First-principles data

Q: What does r²SCAN give for orthorhombic Cd₂MnPN₄ (Amm2, orthorhombic) (on the lattice of Zn2MnPN4)?
A: The VRH shear modulus G is 36.63 GPa, the Hill Young's modulus EH is 105.7 GPa, the maximum site-projected spin moment is 3.198 μB, the ν (Hill average) is 0.443, the isotropic aggregate VP is 7.084 km/s and the polycrystalline transverse sound velocity is 2.266 km/s.

Task: estimate the SevenNet-0 (machine-learned potential) result for Lu3BiO6 (R-3).
Answer: VRH shear modulus G 52.27 GPa, Hill Young's modulus EH 139.3 GPa, elastic tensor component C11 211.4 GPa, elastic tensor component C12 94.59 GPa, elastic tensor component C13 110.3 GPa and elastic tensor component C33 196.7 GPa

Q: What does MACE-MPA-0 (machine-learned potential) give for Ti3S5 (C2/c)?
A: The VRH shear modulus G is 49.94 GPa, the Hill Young's modulus EH is 122.3 GPa, the ν (Hill average) is 0.225, the isotropic aggregate VP is 6.367 km/s, the polycrystalline transverse sound velocity is 3.794 km/s and the Debye temperature derived from elastic moduli is 475.5 K.

Task: estimate the SevenNet-0 (machine-learned potential) result for orthorhombic SrCaSn₂O₆ (Pmn2₁, orthorhombic).
Answer: VRH shear modulus G 72.36 GPa, Hill Young's modulus EH 185.9 GPa, ν (Hill average) 0.285, isotropic aggregate VP 6.474 km/s, polycrystalline transverse sound velocity 3.551 km/s and Debye temperature derived from elastic moduli 496.9 K

Q: What does GFN1-xTB (tight binding) give for orthorhombic Bi₂SbSe₄ (Imma, orthorhombic) (remark: doubtful: it relaxed to a cell whose proportions differ from the given one's by over 8%)?
A: The VRH shear modulus G is 20.57 GPa, the Hill Young's modulus EH is 56.04 GPa, the ν (Hill average) is 0.362, the isotropic aggregate VP is 3.498 km/s, the polycrystalline transverse sound velocity is 1.624 km/s and the Debye temperature derived from elastic moduli is 183.8 K.

Q: What does PET-OMat-S (machine-learned potential) give for tetragonal LuPd₅Al₄ (P4/mmm, tetragonal)?
A: The VRH shear modulus G is 45.11 GPa, the Hill Young's modulus EH is 121.5 GPa, the elastic tensor component C11 is 160.9 GPa, the elastic tensor component C12 is 115.7 GPa, the elastic tensor component C13 is 111.5 GPa and the elastic tensor component C33 is 193.4 GPa.

Task: estimate the PET-OMat-S (machine-learned potential) result for tetragonal Ru₂CoPt₄Ti (P4/mmm, tetragonal) (remark: not the ground state).
Answer: VRH shear modulus G 126.8 GPa, Hill Young's modulus EH 321.4 GPa, elastic tensor component C11 347.1 GPa, elastic tensor component C12 194.3 GPa, elastic tensor component C13 159.4 GPa and elastic tensor component C33 356.7 GPa

Task: estimate the PET-OMat-S (machine-learned potential) result for trigonal Ru₃Ir₂Co₇ (P3m1, trigonal).
Answer: VRH shear modulus G 118.7 GPa, Hill Young's modulus EH 299.8 GPa, elastic tensor component C11 392.5 GPa, elastic tensor component C12 132.0 GPa, elastic tensor component C13 114.9 GPa and elastic tensor component C33 385.5 GPa

Task: estimate the PET-OMat-S (machine-learned potential) result for InIrLi2 (I4/mmm).
Answer: VRH shear modulus G 20.42 GPa, Hill Young's modulus EH 55.80 GPa, elastic tensor component C11 117.7 GPa, elastic tensor component C12 111.2 GPa, elastic tensor component C13 50.16 GPa and elastic tensor component C33 60.67 GPa

Q: What does PET-MAD-S 1.6 (machine-learned potential) give for Ba4SnH10 (I4/m)?
A: The VRH shear modulus G is 20.56 GPa, the Hill Young's modulus EH is 49.54 GPa, the elastic tensor component C11 is 52.53 GPa, the elastic tensor component C12 is 14.44 GPa, the elastic tensor component C13 is 16.42 GPa and the elastic tensor component C33 is 52.14 GPa.

Task: estimate the r²SCAN result for InGa2Al3As6 (P3m1).
Answer: VRH shear modulus G 41.36 GPa, Hill Young's modulus EH 103.9 GPa, elastic tensor component C11 130.8 GPa, elastic tensor component C12 46.99 GPa and elastic tensor component C13 31.94 GPa

Q: What does GAM give for wurtzite zinc polonide?
A: The VRH shear modulus G is 14.92 GPa, the Hill Young's modulus EH is 38.02 GPa, the energy relative to zinc blende is 9.60 meV per atom, the ν (Hill average) is 0.274, the isotropic aggregate VP is 2.753 km/s and the polycrystalline transverse sound velocity is 1.536 km/s.

Q: What does PBEsol give for monoclinic Cd₃SeTe₂ (C2, monoclinic) (on the lattice of Hg3SeTe2)?
A: The VRH shear modulus G is 18.06 GPa, the Hill Young's modulus EH is 48.27 GPa, the ν (Hill average) is 0.336, the isotropic aggregate VP is 3.347 km/s, the polycrystalline transverse sound velocity is 1.662 km/s and the Debye temperature derived from elastic moduli is 182.0 K.

Task: estimate the PET-OMat-S (machine-learned potential) result for cubic Ti₃NbN (Pm3̄m, cubic) (on the lattice of Hf3NbN).
Answer: VRH shear modulus G 37.33 GPa, Hill Young's modulus EH 96.67 GPa, elastic tensor component C11 103.7 GPa, elastic tensor component C12 65.93 GPa, elastic tensor component C44 58.77 GPa and ν (Hill average) 0.295

Task: estimate the PET-OMat-S (machine-learned potential) result for MgNa2SnS4 (I-4) (remark: doubtful: it relaxed to a cell whose proportions differ from the given one's by over 8%).
Answer: VRH shear modulus G 9.13 GPa, Hill Young's modulus EH 24.74 GPa, elastic tensor component C11 51.49 GPa, elastic tensor component C12 24.74 GPa, elastic tensor component C13 27.14 GPa and elastic tensor component C33 25.47 GPa

Q: What does PBEsol give for orthorhombic Ge₂Si₇C (Imm2, orthorhombic)?
A: The VRH shear modulus G is 60.15 GPa, the Hill Young's modulus EH is 150.1 GPa, the ν (Hill average) is 0.247, the theoretical Vickers hardness (Hv, empirical model) is 9.083 GPa, the isotropic aggregate VP is 7.486 km/s and the polycrystalline transverse sound velocity is 4.338 km/s.